At the LDA level, Mg2CdZn2Se5 [Imm2] (remark: doubtful: it includes the strain energy of another functional's geometry) shows a formation energy of -0.85 eV per atom.
At the PBE level, ZrMn4P2 [P42/mnm] shows a magnetic moment of 0.00 μB per atom.
According to r2SCAN, Cd8S3Se5 [R3m] has a density of 5.232 g/cm³, a mean distance to the nearest neighbour of 2.599 Å, a lattice constant a of 4.271 Å, a lattice constant c of 83.79 Å and a mean distance from the Cd site to its 4 nearest neighbours of 2.617 Å.
At the PBE+D3 level, GaAs [P63/mmc] shows a bulk modulus of 72 GPa. In the lab, GaAs (cubic, F-43m) shows a bulk modulus of 75 GPa.
According to SevenNet-l3i5 (machine-learned potential), InGa3Al2P6 [Pm] (+0.5% uniaxial deformation along [010]) has a volume of 21.7 Å³ per atom.
According to PBE, BeS [F-43m] (lattice parameters set to BeSe values) has a mean distance to the nearest neighbour of 2.240 Å and a mean distance from the S site to its 4 nearest neighbours of 2.240 Å.
According to TPSS, SnRuAs2 [R3m] (under 0.5 GPa pressure) has a density of states within about 0.2 eV of the Fermi level of 0.614 states/eV per atom and a mean Fermi velocity of 4.670 10⁵ m/s.
According to WC, corundum-type V2O3 [R-3c] (AFM, alternating (10-10) planes) has a magnetic moment of 0.00 μB per atom.
According to PW91, Zn4SSe2Te [P3m1] has an electron effective mass of 0.11 electron masses.
At the SCAN level, MgTi2O4 [Fd-3m] shows a volume of 10.8 Å³ per atom.
According to PBE, SnZrO3 [Pm-3m] (under 5 GPa pressure) has a calculated band gap of 1.73 eV.
At the RPBE level, Pb6SSe3Te2 [P3m1] shows a calculated smallest direct gap of 0.871 eV.